Computed values

| crystal | case | functional | remark | result |
|---|---|---|---|---|
| hydroxylated m-HfO₂(1̄11) surface with terminal OH, bridging OH and H₂O coverages of 2.3, 2.3 and 2.3 nm⁻² | surface Hf atom (bonded to 6 O, and to N of the adsorbate; 1.8 Å below the adsorbate-free surface's top heavy atom) beside the adsorbed product of the step O-H* + Ta(NMe2)5 → O-Ta(NMe2)4* + HNMe2, at a coverage of 0.76/nm² | HSE06 ΔSCF on r2SCAN+rVV10 geometries | its lab check passed, but had no case like this; its calibration, in a metal, may not carry over; the product may have lower forms; less sure for a transition metal in a compound | binding energy Eb of the hafnium 4f7/2 level with respect to the vacuum level of the surface without adsorbates (calibrated to one measured line) 21.04 eV |
| NH₂-, OH- and NH-terminated amorphous Si₂N₂O (1.7, 3.4 and 3.4 per nm², respectively) | Hf atom (bonded to 4 O, and to O of the surface) of intact adsorbed Hf(OMe)4, at a coverage of 0.85/nm² | r2SCAN ΔSCF on r2SCAN+rVV10 geometries | its lab check passed, but had no case like this; one small patch, and a learned potential made the glass; the surface is metastable, as it has a lower form; its calibration, in a metal, may not carry over; less sure for a transition metal in a compound | binding energy Eb of the hafnium 4f7/2 level with respect to the vacuum level of the surface without adsorbates (calibrated to one measured line) 21.25 eV |
| a-Ta₂O₅ functionalized with OH at 4.7 groups/nm² | Hf atom (bonded to 4 Cl, and to 2 O of the surface) of intact adsorbed HfCl4, at a coverage of 0.79/nm² | HSE06 ΔSCF on r2SCAN+rVV10 geometries | its lab check passed, but had no case like this; one small patch, and a learned potential made the glass; the surface is metastable, as it has a lower form; its calibration, in a metal, may not carry over; less sure for a transition metal in a compound | binding energy Eb of the hafnium 4f7/2 level with respect to the vacuum level of the surface without adsorbates (calibrated to one measured line) 21.83 eV |
| hydroxylated (0001) slab of hexagonal La₂O₃ (OH coverage: 10.0 nm⁻²) | Hf atom (in C4H13HfN2O; bonded to O and 2 N, and to 3 O of the surface) of the adsorbed product of the step O-Hf(NMe2)3* + H2O → O-Hf(NMe2)2(OH)* + HNMe2 (earlier: Hf(NMe2)4 binds at O-H and loses NMe2 as HNMe2), at a coverage of 0.83/nm² | HSE06 ΔSCF on r2SCAN+rVV10 geometries | its lab check passed, but had no case like this; one of several forms of this termination; the surface is metastable, as it has a lower form; its calibration, in a metal, may not carry over; the product may have lower forms; a little less sure, as it converged slowly; less sure for a transition metal in a compound | binding energy Eb of the hafnium 4f7/2 level with respect to the vacuum level of the surface without adsorbates (calibrated to one measured line) 18.87 eV |
| half-monolayer (2×1) phase of O in triply coordinated sites on W(110) | Hf atom (in C6H18HfN3; bonded to 3 N, and to 2 O of the surface) of the adsorbed product of the step Hf(NMe2)4 → Hf(NMe2)3* + NMe2*, at a coverage of 0.88/nm² | r2SCAN ΔSCF on r2SCAN+rVV10 geometries | its lab check passed, but had no case like this; its calibration, in a metal, may not carry over; the product may have lower forms; less sure for a transition metal in a compound | binding energy of the Hf 4f7/2 photoemission line (zero at the Fermi level, calibrated using one measured line) 15.62 eV |
| adsorbate-free CoSi₂(111) cut to expose an intact Si-Co-Si sandwich layer | Hf atom (bonded to 3 N and C, and to 3 Co and Si of the surface) of intact adsorbed HfCp(NMe2)3, at a coverage of 0.91/nm² | r2SCAN ΔSCF on r2SCAN+rVV10 geometries | its lab check passed, but had no case like this; partly dissociated, with a bond stretched by over 18%; its calibration, in a metal, may not carry over; less sure for a transition metal in a compound | binding energy of the Hf 4f7/2 photoemission line (zero at the Fermi level, calibrated using one measured line) 15.93 eV |
| TiN(111) with a full NH adlayer extending the nitrogen sublattice | Hf atom (bonded to 4 Cl, and to 2 N of the surface) of intact adsorbed HfCl4, at a coverage of 1.08/nm² | r2SCAN ΔSCF on r2SCAN+rVV10 geometries | its lab check passed, but had no case like this; an idealized termination; its calibration, in a metal, may not carry over; less sure for a transition metal in a compound | binding energy of the Hf 4f7/2 photoemission line (zero at the Fermi level, calibrated using one measured line) 16.65 eV |
| α-cristobalite SiO₂(101) surface with 4.9 single silanol groups per nm² | Hf atom (in Cl2Hf; bonded to 2 Cl, and to 2 O of the surface) of the adsorbed product of the step O-HfCl3* + H → O-HfCl2* + HCl (earlier: HfCl4 binds at O-H and loses Cl as HCl), at a coverage of 0.61/nm² | r2SCAN ΔSCF on r2SCAN+rVV10 geometries | its lab check passed, but had no case like this; its calibration, in a metal, may not carry over; the product may have lower forms; about the mean of a spin-split line; less sure for a transition metal in a compound | binding energy Eb of the hafnium 4f7/2 level with respect to the vacuum level of the surface without adsorbates (calibrated to one measured line) 22.22 eV |